DFT results

## AlTa11N12 (21-31) [R32]
DFT (LDA) results
surface energy: 3.06 J/m2

## Rh2NbIn (331) [Fm-3m]
r²SCAN+rVV10 results
surface energy: 1.85 J/m2

## Y2GaSbO7 (100) [Imma]
DFT-r2SCAN results
surface energy: 1.83 J/m2

## Y2OsC2 (011) [Pnma]
r²SCAN+rVV10 results
surface energy: 1.94 J/m2

## CsYHgSe3 (130) [Cmcm]
r²SCAN+rVV10 results
surface energy: 0.41 J/m2

## CdIn2GeN4 (120) [Pmn21]
DFT-r2SCAN results
surface energy: 1.48 J/m2

## Y4Pt3Ga (111) [Pmm2]
DFT-r2SCAN results
surface energy: 1.13 J/m2

## MoSe7F48 (2-1-13) [R-3]
r²SCAN+rVV10 results
surface energy: 0.12 J/m2

## Ga2SnTe [I-42d], (110) surface
r²SCAN+rVV10 results
surface energy: 0.61 J/m2

## weberite Sr2Sb2O7 (110)
DFT-r2SCAN results
remark: may be polar
surface energy: 1.43 J/m2

## Th5Si4 [P41212], (112) surface
DFT-r2SCAN results
surface energy: 1.40 J/m2

## scheelite-type NaCeMo2O8 (114) [I-4]
DFT-r2SCAN results
remark: may be polar
surface energy: 0.64 J/m2

## Ce2O2Te (105) [I4/mmm]
DFT-r2SCAN results
surface energy: 0.72 J/m2

## Zr6Ru7Al16 [Fm-3m], (211) surface
DFT-r2SCAN results
surface energy: 2.06 J/m2

## KAgHfTe3 (10-1) [P21/m]
r²SCAN+rVV10 results
surface energy: 0.34 J/m2

## Cs2CdTe2 (110) [Ibam]
DFT-r2SCAN results
surface energy: 0.15 J/m2

## Ba4Ga3Si [Pmm2], (001) surface
DFT-r2SCAN results
surface energy: 0.26 J/m2

## Zr6Nb2O17 (711) [C2]
DFT-r2SCAN results
surface energy: 1.23 J/m2

## Tb2Ni2Zn (011) [Immm], ISPIN = 1
DFT-PBEsol results
surface energy: 1.37 J/m2

## V4Ir4C3 [R-3m], (0001) surface
DFT-r2SCAN results
surface energy: 2.17 J/m2

## CaSnSe2 (10-14) [R-3m]
r²SCAN+rVV10 results
surface energy: 0.41 J/m2

## Sn3SbSe6 (10-2) [P21/m]
r²SCAN+rVV10 results
surface energy: 0.20 J/m2

## PtSi29N40 [P1], (100) surface
DFT-r2SCAN results
surface energy: 2.30 J/m2

## wurtz-stannite Ag2CdSiS4 (110)
DFT-r2SCAN results
surface energy: 0.28 J/m2

## BaAl5 (20-21) [P6/mmm]
r²SCAN+rVV10 results
surface energy: 0.92 J/m2

## ordered Hg0.5Zn0.5S (11-20) [R3m]
r²SCAN+rVV10 results
surface energy: 0.43 J/m2

## Cu3As [Pm-3m], (211) surface
DFT-r2SCAN results
surface energy: 0.90 J/m2

## Heusler Co2TaGa (331)
DFT-r2SCAN results
surface energy: 2.77 J/m2

## LiTi2Ir3 (10-10) [P-3m1]
DFT-r2SCAN results
surface energy: 2.64 J/m2

## ordered Ba0.25Sr0.75O (310) [Pm-3m]
DFT-r2SCAN results
surface energy: 0.70 J/m2

## CsCl-type YRh (221)
DFT-r2SCAN results
surface energy: 1.52 J/m2

## CuMg2InS4 (211) [I-42m]
DFT-r2SCAN results
surface energy: 0.73 J/m2